DFT results

Crystal  Symmetry  Case  Method  Result  expt.
Cu2 Ga3 Mg1  P4mm  -  r2SCAN  mean energy of a set of vacancies 0.60 eV  -
S4 Si1 Zn2  I-42m  -  DD-RSH-CAM with spin-orbit coupling  calculated band gap 4.8 eV  -
Ag4CdSi2S7  Cc  -  the study of doping limits (r2SCAN, against HSE06's band edges)  n-type doping limit below the conduction-band bottom 1.343 eV; p-type doping limit above the valence-band top 0.33 eV  -
Li2 O1 S2 Si1  Cmc2_1  -  r2SCAN  shear modulus 19 GPa; Young's modulus 48 GPa  -
AuCu3-type lanthanum tristannide  -  (110) slab  r2SCAN  surface energy 0.7 J/m²  -
CaLa2S4  I-42d  -  HSE06  calculated least direct gap 3.06 eV; calculated band gap with spin-orbit coupling 3.00 eV  CaLa2S4 (Th3P4 type, I-43d): band gap = 2.7 eV (powder)
As3 Cd4 K1  R-3m  -  r2SCAN  bulk modulus 39 GPa  -
Ge16 Nb1 Ni47  I4/mmm  -  r2SCAN  formation energy -0.2 eV per atom  -